DFT results

With r²SCAN+rVV10//rev-vdW-DF2, we obtain for the AlClI₂* → AlClI* + I* step on the (101) face of Al/Cu-terminated θ-CuAl₂ (remark: the same calculation in rev-vdW-DF2 missed its lab check) a forward barrier E_a,fwd, referenced to the adsorbed reactant of 0.00 eV and an apparent activation energy relative to the gas-phase reactant of -2.10 eV.
Calculations on a random distribution of Re on the Ta sublattice of Ta (Im3̄m) (12.0 per 100 lattice sites) with LDA on PBEsol geometries yield an electronic density of states at the Fermi energy, N(E_F) of 0.99 states/(eV atom).
Calculations on interstitial B (Bᵢ) in MoP (P6̄m2) (most stable site, B next to 3 P and 6 Mo, B taken from α-rhombohedral B) with PBEsol on rescaled r²SCAN geometries (remark: not checked against measurements) yield an energy of solution ΔE_sol (ZPE not included) of 2.31 eV.
With rev-vdW-DF2, we obtain for a heterostructure of monolayer SnSe₂ on polar monolayer CuInP₂Se₆ (√3×√3 on 1×1 cells, rotated by 30°, the polar layer strained to fit, as the polar layer's dipole switches from away from SnSe2 to toward it) (remark: not checked against measurements; sensitive to the choice of valence shells) an energy difference per unit area (final minus initial) of -0.81 meV/Å^2.
Calculations on a surface Ti atom (bonded to H and 8 Si; 0.1 Å below the adsorbate-free surface's top heavy atom) beside reacted AlHMe2 (split into C2H6Al (on Si and Ti) and H (on Si and Ti)) on clean C54 TiSi₂(001) surface (coverage 0.64 per nm²) with RPBE ΔSCF on r²SCAN+rVV10 geometries (remark: its lab check passed, but had no case like this; the thin slab distorts; the surface is metastable, as it has a lower form; its calibration, in a metal, may not carry over; other products may be lower) yield a Ti 2p3/2 binding energy (referenced to the Fermi level, calibrated to one measured line) of 453.72 eV.
Calculations on Ni on the Ti site (Ni(Ti)) in cubic SrTiO₃ with r²SCAN (remark: this charge state isn't settled) yield a distance between Ni and its nearest neighbor O in the +2 charge state of 1.82 angstrom and a Δr(Ni) from the lattice site, q = +2 of 0.19 angstrom.
With RPBE, we obtain for a perfect crystal of fcc Ag (pulled normal to (111) at 0 K with the lateral lattice held and no shear, in its smallest cell, which allows no slip) (remark: not checked against measurements) a σ_ideal (peak normal tensile stress) of 9.3 GPa.
With PBEsol on HSE06 geometries, we obtain for a complex of Sn at a substitutional site and interstitial Co (Sn(Si)–Coᵢ) in diamond cubic Si (charge +1, spin 1, about C2v symmetry, nucleus: Si with 4 Si at 2.35 to 2.36 Å, 4.53 Å from the atom with the most spin, mean of 4 alike) (remark: the isotropic part lacks core polarization) an isotropic ²⁹Si hyperfine parameter A_iso of -4.00 MHz and a ²⁹Si anisotropic hyperfine parameter b (with A∥ = a + 2b) of -1.16 MHz.
Calculations on the aqueous reaction of HF with NbO(OH)₂-NHNbO(OH)₂ (a model cluster for the oxidised surface of niobium nitride) that breaks the Nb–N bond (3 further explicit waters, etchant at 1 mol/L, a path on which the metal first binds the new group) with ωB97M-V/SMD//B3LYP-D4 (remark: this method missed its lab check; in ωB97M-V/SMD it lies below a neighboring minimum, so is no barrier from that side; includes the metal's uptake of water; the metal may hold too few waters; forms with a further bridge, which can be much lower, were left out) yield a TS2 free energy referenced to the free reactants (H-transfer step, T = 25 °C) of -63.8 kJ mol⁻¹.
With r²SCAN+rVV10, we obtain for antipolar orthorhombic (Pbca) Hf0.5Zr0.5O2 (clamped to the polar phase's (101) plane at -2% biaxial strain, in its own lowest orientation, one quasi-random Hf16Zr16O64 cell) a volume per cation of 32.62 Å³ and a (σ_xx + σ_yy)/2 with z along the plane normal, tensile positive of -7.2 GPa.
With RPBE//rev-vdW-DF2, we obtain for HCO on (CH₃)₃CN/Mo(110) at a precoverage of 2.9 (CH₃)₃CN/nm² (1.75 nm² cell) (remark: the same calculation in rev-vdW-DF2 missed its lab check on clean surfaces) a ΔE_form with CH₄, H₂O and H₂ gases as the energy reference of 1.50 eV.
With r²SCAN, we obtain for interstitial Ir in amorphous Zr₂Al₂O₇ (charge -1, Fermi level at mid-gap, mean over cells' lowest sites) (remark: not checked against measurements; a learned potential made the glass) a heat of solution relative to bulk Ir of 4.45 eV and a dissolution energy with respect to a free Ir atom of -2.65 eV.
With HSE06 ΔSCF on r²SCAN geometries, we obtain for an In atom (neighbours O at 2.10, 2.11, 2.17, 2.18, 2.19 and 2.21 Å; nearest metal Ga at 3.12 Å; 2.53 Å from the defect) at interstitial H (charge +1; as a hydroxyl; nearest metals In at 2.5 Å, Ga at 2.7 Å, In at 2.7 Å, In at 2.8 Å and Ga at 2.9 Å) in non-crystalline In-Ga oxide of metal composition In:Ga = 1:1 (remark: not checked against measurements; a learned potential made the glass; without the cell's charged background, about 0.2 eV higher per unit of positive charge) an In 3d core-level binding energy shift relative to the In average in the defect-free film of -0.31 eV.
With r²SCAN, we obtain for interstitial H near the interface of monoclinic ZrO2(001) on amorphous SiO2 (6.8 Å into the amorphous SiO2 from interface 2, bonded to 1 O at charge +1, bonded to 1 Si at charge -1) (remark: one site in one model; a metastable level in HSE06; the same calculation in HSE06 missed its lab check) a defect level (0/-1) measured from the valence band edge of monoclinic ZrO₂ of 2.95 eV.
With r²SCAN+rVV10, we obtain for the band of the antisymmetric N-H stretch of weakly hydrogen-bonded NH2 bonded to Si (5 modes per cell) at the reacting site before the step N-MoF5* + NH3 → N-MoF4(NH2)* + HF (earlier: MoF6 binds at N-H and loses F as HF; one surface proton had also moved) on β-Si₃N₄(0001) with NH₂ and NH coverages of 6.0 and 6.0 nm⁻² (1.5 nm² cell) (remark: such values missed their lab check in r2SCAN+rVV10; rough for a hydrogen-bonded group) an anharmonic frequency (Morse estimate) of 3450 cm^-1.
With r²SCAN, we obtain for a complex of Al on the Hf site and Sn on the Hf site (Al(Hf)–Sn(Hf)) in m-HfO₂ (in its lowest form at each charge) (remark: not checked against measurements) an ε(−3/−1) − E_v of 3.76 eV, a d(E_T − E_V)/dp, -1/-3 level of 51 meV/GPa and a ∂(E_CBM − ε(-1/-3))/∂P of -46 meV/GPa.
Calculations on the reaction SiH2I2* → SiH2I* + I* on Si-terminated NbSi2(10-12) precovered with 5.2 I per nm² (1.53 nm² cell) with optB88-vdW//rev-vdW-DF2 (remark: not checked against measurements; the surface itself rearranges; an adsorbed state may be short-lived) yield a reaction energy with each species adsorbed separately of -0.80 eV.
With HSE06, we obtain for a complex of Cu on the Zn site and Na on the Zn site (Cu(Zn)–Na(Zn)) in wurtzite ZnO (P6₃mc) (charge -1, spin 1/2, about Cs symmetry, nucleus: O with 1 Cu at 1.86 Å, 2 Zn at 1.92 Å and 1 Na at 2.22 Å, 1.86 Å from the atom with the most spin) a ¹⁷O A_iso of -30.5 MHz, an anisotropic ¹⁷O hyperfine coupling constant b (A∥ = a + 2b) of -17.9 MHz, an oxygen-17 quadrupole coupling constant (QCC) of 4.11 MHz, an EFG asymmetry parameter η of 0.38, a net unpaired spin inside the atomic Voronoi polyhedron of 0.103 electrons and a PAW-sphere s spin population of the atom of 0.004 electrons.
Calculations on Ir on W's site at the 1/2⟨111⟩ 71° mixed dislocation in W (Im-3m) (Burgers vector 1/2⟨111⟩, line along ⟨111⟩, glide plane (110), one defect per 8.2 Å of line) with RPBE on PBEsol geometries (remark: the same calculation in r2SCAN missed its lab check) yield a defect–dislocation binding energy, positive for attraction of 1.22 eV.
Calculations on Mn on Ga's site next to interstitial N in wurtzite GaN (P63mc) (charge 0, spin 5/2, about C1 symmetry, nucleus: N with 1 N at 1.30 Å, 1 Ga at 1.85 Å and 1 Mn at 1.89 Å, part of the defect, 1.89 Å from the atom with the most spin) with DD-PBE0 on HSE06 geometries (remark: a state with opposed spins is lower; not HSE06's ground state) yield a ¹⁴N Fermi contact hyperfine constant of 3.57 MHz, an axial part b of the ¹⁴N hyperfine interaction (A∥ = a_iso + 2b) of 6.98 MHz, an e²Qq/h (¹⁴N) of -1.64 MHz and a net unpaired spin inside the atomic Voronoi polyhedron of 0.519 electrons.
With rev-vdW-DF2, we obtain for the reaction Cu(hfac)2* → Cu(CF3C(O)CC(CF3)O)(hfac)* + H* on Al/Cu-terminated η2-CuAl(001) (axes b < c < a) (hfac: hexafluoroacetylacetonate) (remark: this method missed its lab check; it probably has a faster way to split; only an estimate, as no saddle converged; further bonds break past the saddle) a forward barrier E_a,fwd, referenced to the adsorbed reactant of 1.07 eV and an apparent activation energy relative to the gas-phase reactant of -4.17 eV.
Calculations on interstitial Rh in amorphous TiO₂ (charge +3, mean over cells) with r²SCAN+rVV10 on r²SCAN geometries (remark: not checked against measurements; a learned potential made the glass) yield a migration barrier over 10 Å from the lowest-energy site of 3.27 eV.
Calculations on an O atom (bonded to 3 Ga; to 2 Ga and 1 Zn without the defect; 1.46 Å from the defect) at an O vacancy (charge +2; the missing O was bonded to 3 Ga; nearest metals Ga at 1.6 Å, Ga at 2.1 Å, Ga at 2.7 Å, Ga at 2.7 Å and In at 3.2 Å) in melt-quenched amorphous InGaZnO₄ (quench rate 3 K/ps) with HSE06 on r²SCAN geometries (remark: such values missed their lab check; a learned potential made the glass; includes a lasting rearrangement of the glass) yield a NQCC C_Q for ¹⁷O of 5.61 MHz.
Calculations on a free-standing (101) slab of polar orthorhombic (Pca21) Hf₀.₅Zr₀.₅O₂ with 8 cation layers (polar axis c, Hf and Zr in alternate planes, at +1.5% biaxial strain, with 1 × (OH⁻ added on the positive face and H⁺ added on the negative face) per 38 Å² cell) with r²SCAN+rVV10 (remark: not checked against measurements) yield an in-plane stress σ along the 5.11 Å cell vector (bulk reference at the same strain, + tensile, − compressive) of 6.12 GPa, a transverse in-plane stress in an equally strained bulk crystal (⊥ to the cell's 5.11 Å side, tension taken as positive) of 4.60 GPa, an abs(σ_xy) of the bulk at equal strain (x ∥ 5.11 Å cell edge, xy = film plane) of 0.05 GPa, a surface stress σ_s parallel to the 5.11 Å side of the cell (+ tensile, − compressive) of -2.09 N/m, a surface stress component perpendicular to the 5.11 Å axis (positive in tension) of 2.05 N/m and an abs. shear surface stress (along the 5.11 Å cell axis) of 0.64 N/m.
With r²SCAN-D4//ωB97X-D3(BJ), we obtain for the gas-phase protolysis PtH(MeCp)(CH3)2 + H2 → PtH2(MeCp)(CH3) + CH4 (remark: the same calculation in ωB97M-V missed its lab check on activation energies; part of the path wasn't followed, so the barrier may be higher) an enthalpy of activation at 298 K (singlet pathway, from separated reactants) of 159.2 kJ mol⁻¹.
Calculations on o-HfO₂ (Pca2_1) anion-codoped with N (3.12% of the anion sites) and H (3.12% of the anion sites) (stress-free, Hf32O60N2H2 cell, uniform polarization reversal with the polar and spacer layers swapping roles) with HSE06 on r²SCAN+rVV10 geometries (remark: another path to the same state is lower) yield a calculated band-gap energy (at the transition state) of 5.34 eV.
With HSE06 on r²SCAN geometries, we obtain for an In atom (bonded to 6 O; 3.61 Å from the defect) at an O vacancy (charge +2; the missing O was bonded to 3 In; nearest metals In at 2.3 Å, In at 2.7 Å, In at 2.8 Å, Zn at 2.9 Å and Zn at 3.0 Å) in non-crystalline In-Zn oxide of metal composition In:Zn = 2:1 (remark: such values missed their lab check, which had only other elements; a learned potential made the glass; includes a lasting rearrangement of the glass) a C_Q(¹¹⁵In) of 310 MHz.
With PBEsol ΔSCF on r²SCAN geometries, we obtain for a complex of S on the O site and Zr on the Si site (S(O)–Zr(Si)) in α-quartz SiO₂ (P3₂21) (charge +2, atom: S with 1 O at 1.78 Å, 1 Si at 2.15 Å and 1 Zr at 3.02 Å, part of the defect) (remark: such values missed their lab check, which had only other elements; less sure, as charge may have moved towards the hole) a S 2p BE shift referenced to the sulfur-on-oxygen defect with charge 0 of 3.43 eV.
With DD-r²SCAN, we obtain for Pb on Zr's site in monoclinic ZrO2 (P21/c) (net spin 1 μB at charge -1 and 0 μB at charge -2) (remark: one charge is never the lowest (negative U)) a ΔQ (-1/-2) of 1.69 amu^½ Å and a largest single-atom relaxation between charge states -1 and -2 of 0.15 angstrom.
With r²SCAN+rVV10 with PBEsol's Born charges and ε∞, we obtain for Ba/Hf co-doped SrTiO₃ perovskite (6 Ba replacing Sr and 6 Hf replacing Ti per 8 f.u.) (one quasi-random cell, stress-free, space group Cm, pseudocubic axes a ≤ b ≤ c, single domain at 0 K and fixed strain) (remark: this method missed its lab check; the cell is polar, so this may be a frozen ferroelectric's response; omits the quantum motion that keeps real SrTiO3 non-polar) a lowest eigenvalue of ε(0) of 34.4, a principal static dielectric constant ε_2 (ε_1 ≤ ε_2 ≤ ε_3) of 56.0 and a largest principal zero-frequency dielectric constant of 59.5.
Calculations on C on Ga's site with added H near the interface of Si3N4 on the polar faces of GaN (3.7 Å into the GaN from interface 1, the Ga face, (0001), of GaN against Si3N4) with HSE06 (remark: one site in one model; shallow levels aren't counted; the passivant doesn't stay bonded at the defect) yield a stable charge state at the VBM of GaN of 2 e and a q (E_F at GaN CBM) of 0.00 e.
With HISS, we obtain for a normal Ge–Ge bond plus 2 extra H atoms near the interface of GeO₂ with Ge(001) (model 2) (0.0 Å into the Ge from interface 1) (remark: one site in one model; the passivant doesn't stay bonded at the defect; the defect moves or rebonds away from this site; the same calculation in HSE06 missed its lab check) a (+2/0) charge transition level above the Ge VBM of 0.03 eV.